Simulation summary

formula  space group  method  result
AgBiGe2Se6  C2/c, #15  r²SCAN+rVV10  computed E_g^dir (with SOC) 0.95 eV
Sr2Ni3CuSn4  P-4m2  r²SCAN  ρ_calc 7.04 g/cm3
Mg6HfS8  Fm-3m, #225  r²SCAN  11 component of the elastic stiffness tensor in Voigt notation 126 GPa; 12 component of the elastic stiffness tensor in Voigt notation 39.8 GPa; 44 component of the elastic stiffness tensor in Voigt notation 49.6 GPa
KSb2O4H2Te2  R-3, #148  r²SCAN  average atomic basin volume of potassium from Bader analysis 19.9 Å³; average atomic basin volume of antimony from Bader analysis 21.8 Å³; average atomic basin volume of oxygen from Bader analysis 16.5 Å³; average atomic basin volume of hydrogen from Bader analysis 1.6 Å³; average atomic basin volume of tellurium from Bader analysis 38.1 Å³
ZrNbAs  Pmmn  r²SCAN  plasma frequency 3.78 eV; r.m.s. Fermi speed 4.39 ×10⁵ m/s; λ × ρ_0 16.2 ×10⁻¹⁶ Ω m²; min. plasma freq. 3.29 eV; plasma frequency along the direction where it is highest 4.07 eV; ρ_0λ along the best axis 14.1 ×10⁻¹⁶ Ω m²
LaPaSe4  P4/mmm, #123  r²SCAN+rVV10  volume per atom 27 Å3/atom
NaLuBeSe3  Cmcm, #63  r²SCAN  formation energy relative to the convex hull 79 meV per atom; E_coh per atom 4.32 eV atom⁻¹; ρ_calc 5.32 g/cm3
CaMg2Zn  Cmcm, #63  r²SCAN  density of states at the Fermi level 0.51 per eV per atom
Tl2UI4Br2  C2/m, #12  r²SCAN+U  Br-site V_zz 6.19 ×10²¹ V/m²; (V_xx − V_yy)/V_zz at the Br site 0.19; modulus of the bromine nuclear quadrupole coupling e²Qq/h 46.2 MHz; highest pure quadrupole resonance frequency of bromine 23.2 MHz
La3IrBiO  P21/m, #11  r²SCAN+rVV10  Bi-site V_zz 18.8 ×10²¹ V/m²; (V_xx − V_yy)/V_zz at the Bi site 0.34; modulus of the bismuth nuclear quadrupole coupling e²Qq/h 192 MHz; highest pure quadrupole resonance frequency of bismuth 31.6 MHz; O-site V_zz -0.45 ×10²¹ V/m²; (V_xx − V_yy)/V_zz at the O site 0.60
ZnIn14Sn  P4/mmm, #123  r²SCAN  absorption cross section per unit volume of a small sphere in water from 400 to 700 nm 3.5 μm²/μm³; absorption cross section per unit volume of a small sphere in water from 700 to 1350 nm 1.0 μm²/μm³
MnOF  Imma, #74  r²SCAN+U  formation energy per atom -2.4 eV atom⁻¹